Calculated properties

Calculations on Ca7Cd4As4Te5 (space group R-3m) with r2SCAN+rVV10 yield a ρ of 4.98 g/cm³, an energy above the convex hull of competing phases of 2 meV per atom and a crystal binding energy relative to isolated atoms of 3.61 eV atom⁻¹.